Computed values

When substitutional boron on the oxygen site in α-Al2O3 in R-3c is calculated with G0W0@r2SCAN + r2SCAN relaxation energies (remark: an unsure finite-size correction; a charge may not be stable; the host's gap may be too narrow; not converged with the cell's size; not checked against measurements), the (5+/4+) charge transition level above the VBM is 3.12 eV and the (4+/3+) charge transition level above the VBM is 2.88 eV.

When substitutional silver on the zirconium site in rhombohedral TiZrPb2O6 in R3m is calculated with G0W0@r2SCAN + r2SCAN relaxation energies (remark: less sure for a partly filled d or f shell; the host's gap is unsure; a doubtful quasiparticle; not converged with the cell's size; not checked against measurements), the (3+/0) charge transition level above the VBM is 0.66 eV.